{"compound": "the hcp Ru(0001) / 3.5 B atoms per nm² / hcp Ru(0001) junction", "system": "listed from the bottom up, close-packed rows parallel", "method": "DFT-r2SCAN", "remark": "an idealized interface", "average net charge of the interlayer's boron atoms from Bader partitioning [e]": -0.12, "nearest-neighbor B-Ru distance (shortest) [Å]": 2.05}